[PBEsol (partly with r2SCAN force constants) + T-matrix] wurtzite AlN (space group P63mc, no. 186), substitutional Pb impurity at the Al site, q = -1 (remark: not checked against measurements; the defect's scattering is probably a little low; a charged defect's resonance can depend on the cell's size): lowest phonon resonance frequency (sharp or broad resonance) in the scattering phase shifts = 2.1 THz
[r2SCAN + T-matrix] C (space group Fd-3m), interstitial Mg, charge -2 (remark: not checked against measurements): lowest phonon resonance frequency (sharp or broad resonance) in the scattering phase shifts = 8.2 THz
[HSE06 (partly with r2SCAN force constants) + T-matrix] corundum-type Ga2O3, substitutional Cl impurity at the O site, q = +1 (remark: not checked against measurements; the defect's scattering is probably a little low; a charged defect's resonance can depend on the cell's size): lowest phonon resonance frequency (sharp or broad resonance) in the scattering phase shifts = 3.3 THz